gaseous PFCl2, name: dichlorofluorophosphine / ωB97M-V without VV10//ωB97X-D3(BJ) / dipole moment 0.79 D / mean static electronic polarizability 8.17 Å³
gaseous CrCl, name: chromium monochloride / ωB97M-V without VV10//ωB97X-D3(BJ) / dipole moment 5.62 D
gaseous Ti2(C6H18N4Si)2(NMe2)4 (C6H18N4Si has SMILES CN(C)[Si]([N-2])(N(C)C)N(C)C), from the crystal with space group P-1, 1 formula unit per primitive cell / rev-vdW-DF2 / dipole moment 0.00 D / lowest harmonic wavenumber 17 cm-1 / mean Ti-N bond length 1.925 Å / mean bridged Ti-Ti distance 2.820 Å
Hf–Pb pair (neutral atoms, isolated), lowest-energy state found, μ > 0 for Pb(δ+) polarity / scalar-relativistic r²SCAN / dipole moment (1 Å apart) -5.83 D / dipole moment (1.1 Å apart) -6.17 D / dipole moment (1.2 Å apart) -1.70 D / dipole moment (1.3 Å apart) -3.81 D / dipole moment (1.4 Å apart) -3.79 D / dipole moment (1.5 Å apart) -3.56 D
gaseous CoI(CO)4 / PBE0-D3(BJ) / dipole moment 2.56 D / HOMO energy -7.09 eV / computed HOMO-LUMO gap 4.44 eV / zero-point energy 90.8 kJ/mol / standard entropy at 298 K 447 J/(mol K) / harmonic wavenumber of the strongest infrared band 2156 cm-1
gaseous TaF5 / ωB97X-D3(BJ) / dipole moment 0.01 D
gaseous SnMeF2, name: difluoro(methyl)tin / ωB97M-V without VV10//ωB97X-D3(BJ) / dipole moment 4.14 D
gaseous AlC2H8N, the monomer of Al3(NMe2)3H6, from the crystal with space group P21/c, 4 formula units per primitive cell / rev-vdW-DF2 / dipole moment 1.05 D / lowest harmonic wavenumber 203 cm-1
gaseous [Y(SiH3)3]2 / PBE0-D3(BJ) / dipole moment 0.11 D / HOMO energy -6.47 eV / computed HOMO-LUMO gap 3.27 eV / zero-point energy 375.0 kJ/mol / standard entropy at 298 K 679 J/(mol K) / harmonic wavenumber of the strongest infrared band 831 cm-1
gaseous Mo(PhEt)(CO), name: carbonyl(ethylbenzene)molybdenum / ωB97M-V without VV10//ωB97X-D3(BJ) / dipole moment 2.51 D
gaseous Se(OEt), name: ethoxoselenium / ωB97M-V without VV10//ωB97X-D3(BJ) / dipole moment 1.74 D
gaseous SF5Br, name: bromopentafluorosulfur / ωB97M-V without VV10//ωB97X-D3(BJ) / dipole moment 0.86 D